formula & space group & system & functional & result \\
\hline
cubic CuAg3I4 & P-43m & +0.8% (110) biaxial strain & GFN1-xTB (tight binding) & mean electron effective mass 0.31 m_e \\
rhombohedral Au2SbCl & R3m & - & DFT-PBEsol & volume 25.5 Å³/atom \\